chromia [#167], at 600 K
functional: r²SCAN+U
phonon thermal conductivity (κ_ph): 23 W/m·K
κ_lat without phonon-isotope scattering: 23 W/m·K
phonon thermal conductivity for a grain size of 100 nm: 14 W/m·K
lattice component of thermal diffusivity: 5.9 mm²/s
isochoric heat capacity Cv: 3.88 MJ/(m³ K)
heat-capacity-weighted anharmonic phonon linewidth as a percentage of frequency: 1.1

RuSnSbO6 [#102], at 300 K
functional: DFT-r2SCAN
κ_L along a: 29 W/m·K
κ_L along b: 29 W/m·K
lattice thermal conductivity along [001]: 38 W/m·K

jeremejevite Al6B5O15F3, at 600 K
functional: DFT-r2SCAN
phonon thermal conductivity (κ_ph): 7.1 W/m·K
κ_lat without phonon-isotope scattering: 7.2 W/m·K
phonon thermal conductivity for a grain size of 100 nm: 5.7 W/m·K
lattice component of thermal diffusivity: 1.9 mm²/s
isochoric heat capacity Cv: 3.84 MJ/(m³ K)
heat-capacity-weighted anharmonic phonon linewidth as a percentage of frequency: 1.4

Sr7ZrB6O18 [#148], at 300 K
functional: DFT-r2SCAN
phonon thermal conductivity (κ_ph): 1.1 W/m·K
κ_lat without phonon-isotope scattering: 1.1 W/m·K
phonon thermal conductivity for a grain size of 100 nm: 1.0 W/m·K
lattice component of thermal diffusivity: 0.51 mm²/s
isochoric heat capacity Cv: 2.14 MJ/(m³ K)
heat-capacity-weighted anharmonic phonon linewidth as a percentage of frequency: 5.2

CoYSr3O6 [#167], at 300 K
functional: r²SCAN+U
κ_L along a: 6.4 W/m·K
κ_L along b: 6.4 W/m·K
lattice thermal conductivity along [001]: 9.7 W/m·K

W2NiLi2O8 [#2], at 300 K
functional: r²SCAN+U
phonon thermal conductivity (κ_ph): 5.7 W/m·K
κ_lat without phonon-isotope scattering: 5.8 W/m·K
phonon thermal conductivity for a grain size of 100 nm: 4.1 W/m·K
lattice component of thermal diffusivity: 1.9 mm²/s
isochoric heat capacity Cv: 2.94 MJ/(m³ K)
heat-capacity-weighted anharmonic phonon linewidth as a percentage of frequency: 1.9

cobalt metastannate [#161], at 600 K
functional: r²SCAN+U
phonon thermal conductivity (κ_ph): 6.4 W/m·K
κ_lat without phonon-isotope scattering: 6.5 W/m·K
phonon thermal conductivity for a grain size of 100 nm: 4.4 W/m·K
lattice component of thermal diffusivity: 1.9 mm²/s
isochoric heat capacity Cv: 3.42 MJ/(m³ K)
heat-capacity-weighted anharmonic phonon linewidth as a percentage of frequency: 3.6

CdMg5S6 [#12], at 600 K
functional: DFT-r2SCAN
κ_L along a: 2.4 W/m·K
κ_L along b: 2.4 W/m·K
lattice thermal conductivity along [001]: 2.5 W/m·K

SnBa2Te2S2 [#11], at 600 K
functional: r²SCAN+rVV10
κ_L along a: 0.39 W/m·K
κ_L along b: 0.42 W/m·K
lattice thermal conductivity along [001]: 0.44 W/m·K

calcium pyroborate [#14], at 600 K
functional: DFT-r2SCAN
κ_L along a: 2.4 W/m·K
κ_L along b: 1.9 W/m·K
lattice thermal conductivity along [001]: 2.0 W/m·K

GaScAg2S4 [#82], at 300 K
functional: DFT-r2SCAN
phonon thermal conductivity (κ_ph): 0.63 W/m·K
κ_lat without phonon-isotope scattering: 0.64 W/m·K
phonon thermal conductivity for a grain size of 100 nm: 0.55 W/m·K
lattice component of thermal diffusivity: 0.38 mm²/s
isochoric heat capacity Cv: 1.65 MJ/(m³ K)
heat-capacity-weighted anharmonic phonon linewidth as a percentage of frequency: 5.5

clinoenstatite (magnesium metasilicate), at 600 K
functional: DFT-r2SCAN
κ_L along a: 4.5 W/m·K
κ_L along b: 4.1 W/m·K
lattice thermal conductivity along [001]: 6.2 W/m·K

VSr2N3 [#15], at 600 K
functional: DFT-r2SCAN
phonon thermal conductivity (κ_ph): 1.2 W/m·K
κ_lat without phonon-isotope scattering: 1.2 W/m·K
phonon thermal conductivity for a grain size of 100 nm: 1.1 W/m·K
lattice component of thermal diffusivity: 0.49 mm²/s
isochoric heat capacity Cv: 2.39 MJ/(m³ K)
heat-capacity-weighted anharmonic phonon linewidth as a percentage of frequency: 7.4

VCuAgO4 [#62], at 300 K
functional: DFT-r2SCAN
κ_L along a: 1.7 W/m·K
κ_L along b: 1.9 W/m·K
lattice thermal conductivity along [001]: 1.4 W/m·K

Na2TiO3 [C2/c], at 600 K
functional: DFT-r2SCAN
phonon thermal conductivity (κ_ph): 3.9 W/m·K
κ_lat without phonon-isotope scattering: 3.9 W/m·K
phonon thermal conductivity for a grain size of 100 nm: 3.3 W/m·K
lattice component of thermal diffusivity: 1.3 mm²/s
isochoric heat capacity Cv: 2.91 MJ/(m³ K)
heat-capacity-weighted anharmonic phonon linewidth as a percentage of frequency: 5.0

ordered Sr0.5Ca0.5AlSiN3 [#1], at 300 K
functional: DFT-r2SCAN
phonon thermal conductivity (κ_ph): 13 W/m·K
κ_lat without phonon-isotope scattering: 13 W/m·K
phonon thermal conductivity for a grain size of 100 nm: 6.0 W/m·K
lattice component of thermal diffusivity: 5.7 mm²/s
isochoric heat capacity Cv: 2.25 MJ/(m³ K)
heat-capacity-weighted anharmonic phonon linewidth as a percentage of frequency: 1.1

GdCsS2 [#166], at 300 K
functional: r²SCAN+rVV10
phonon thermal conductivity (κ_ph): 3.8 W/m·K
κ_lat without phonon-isotope scattering: 3.9 W/m·K
phonon thermal conductivity for a grain size of 100 nm: 2.7 W/m·K
lattice component of thermal diffusivity: 2.8 mm²/s
isochoric heat capacity Cv: 1.34 MJ/(m³ K)
heat-capacity-weighted anharmonic phonon linewidth as a percentage of frequency: 1.6

BaYAgSe2S [Cmcm], at 300 K
functional: r²SCAN+rVV10
phonon thermal conductivity (κ_ph): 2.5 W/m·K
κ_lat without phonon-isotope scattering: 2.5 W/m·K
phonon thermal conductivity for a grain size of 100 nm: 1.8 W/m·K
lattice component of thermal diffusivity: 1.6 mm²/s
isochoric heat capacity Cv: 1.55 MJ/(m³ K)
heat-capacity-weighted anharmonic phonon linewidth as a percentage of frequency: 1.9

Ba3Sb2O [Pbam], at 300 K
functional: r²SCAN+rVV10
phonon thermal conductivity (κ_ph): 1.2 W/m·K
κ_lat without phonon-isotope scattering: 1.2 W/m·K
phonon thermal conductivity for a grain size of 100 nm: 0.92 W/m·K
lattice component of thermal diffusivity: 0.97 mm²/s
isochoric heat capacity Cv: 1.19 MJ/(m³ K)
heat-capacity-weighted anharmonic phonon linewidth as a percentage of frequency: 2.3

NbMnBa2O6 [#15], at 600 K
functional: r²SCAN+U
κ_L along a: 3.3 W/m·K
κ_L along b: 2.7 W/m·K
lattice thermal conductivity along [001]: 3.1 W/m·K

BaAu2P4 [Fddd], at 600 K
functional: DFT-r2SCAN
κ_L along a: 2.0 W/m·K
κ_L along b: 2.2 W/m·K
lattice thermal conductivity along [001]: 0.35 W/m·K

GaMnYO5 [#55], at 300 K
functional: r²SCAN+U
phonon thermal conductivity (κ_ph): 11 W/m·K
κ_lat without phonon-isotope scattering: 11 W/m·K
phonon thermal conductivity for a grain size of 100 nm: 6.4 W/m·K
lattice component of thermal diffusivity: 4.0 mm²/s
isochoric heat capacity Cv: 2.79 MJ/(m³ K)
heat-capacity-weighted anharmonic phonon linewidth as a percentage of frequency: 1.4

GaInSr2O5 [#36], at 600 K
functional: DFT-r2SCAN
κ_L along a: 3.6 W/m·K
κ_L along b: 2.0 W/m·K
lattice thermal conductivity along [001]: 1.8 W/m·K

Ba5Te4Se [Immm], at 600 K
functional: r²SCAN+rVV10
phonon thermal conductivity (κ_ph): 2.1 W/m·K
κ_lat without phonon-isotope scattering: 2.1 W/m·K
phonon thermal conductivity for a grain size of 100 nm: 1.7 W/m·K
lattice component of thermal diffusivity: 2.1 mm²/s
isochoric heat capacity Cv: 0.99 MJ/(m³ K)
heat-capacity-weighted anharmonic phonon linewidth as a percentage of frequency: 3.2

spinel CdIn2O4 [Fd-3m], at 300 K
functional: DFT-r2SCAN
phonon thermal conductivity (κ_ph): 17 W/m·K
κ_lat without phonon-isotope scattering: 17 W/m·K
phonon thermal conductivity for a grain size of 100 nm: 6.9 W/m·K
lattice component of thermal diffusivity: 6.8 mm²/s
isochoric heat capacity Cv: 2.42 MJ/(m³ K)
heat-capacity-weighted anharmonic phonon linewidth as a percentage of frequency: 1.4

Cs2GeSe4 [C2/m], at 300 K
functional: r²SCAN+rVV10
phonon thermal conductivity (κ_ph): 0.49 W/m·K
κ_lat without phonon-isotope scattering: 0.49 W/m·K
phonon thermal conductivity for a grain size of 100 nm: 0.42 W/m·K
lattice component of thermal diffusivity: 0.44 mm²/s
isochoric heat capacity Cv: 1.12 MJ/(m³ K)
heat-capacity-weighted anharmonic phonon linewidth as a percentage of frequency: 3.7

Al2Te5 [#12], at 600 K
functional: r²SCAN+rVV10
phonon thermal conductivity (κ_ph): 1.5 W/m·K
κ_lat without phonon-isotope scattering: 1.5 W/m·K
phonon thermal conductivity for a grain size of 100 nm: 1.2 W/m·K
lattice component of thermal diffusivity: 1.2 mm²/s
isochoric heat capacity Cv: 1.26 MJ/(m³ K)
heat-capacity-weighted anharmonic phonon linewidth as a percentage of frequency: 4.5

TaCa4N4 [#2], at 300 K
functional: DFT-r2SCAN
κ_L along a: 5.1 W/m·K
κ_L along b: 4.9 W/m·K
lattice thermal conductivity along [001]: 4.6 W/m·K

CrBiSbO6 [#102], at 300 K
functional: r²SCAN+U
κ_L along a: 8.9 W/m·K
κ_L along b: 8.9 W/m·K
lattice thermal conductivity along [001]: 8.2 W/m·K

monoclinic Cu2SiS3 [#9], at 300 K
functional: DFT-r2SCAN
phonon thermal conductivity (κ_ph): 4.5 W/m·K
κ_lat without phonon-isotope scattering: 4.5 W/m·K
phonon thermal conductivity for a grain size of 100 nm: 2.0 W/m·K
lattice component of thermal diffusivity: 2.2 mm²/s
isochoric heat capacity Cv: 2.07 MJ/(m³ K)
heat-capacity-weighted anharmonic phonon linewidth as a percentage of frequency: 3.7
experiment: thermal conductivity 1.2 W/(m K) (low-temperature allotrope, polycrystal, 298 K)

Fe2Ca3N4 [#44], at 600 K
functional: DFT-r2SCAN
phonon thermal conductivity (κ_ph): 1.9 W/m·K
κ_lat without phonon-isotope scattering: 1.9 W/m·K
phonon thermal conductivity for a grain size of 100 nm: 1.6 W/m·K
lattice component of thermal diffusivity: 0.79 mm²/s
isochoric heat capacity Cv: 2.37 MJ/(m³ K)
heat-capacity-weighted anharmonic phonon linewidth as a percentage of frequency: 6.0

MgCa2F6 [#136], at 300 K
functional: DFT-r2SCAN
phonon thermal conductivity (κ_ph): 5.1 W/m·K
κ_lat without phonon-isotope scattering: 5.1 W/m·K
phonon thermal conductivity for a grain size of 100 nm: 4.4 W/m·K
lattice component of thermal diffusivity: 2.0 mm²/s
isochoric heat capacity Cv: 2.53 MJ/(m³ K)
heat-capacity-weighted anharmonic phonon linewidth as a percentage of frequency: 2.8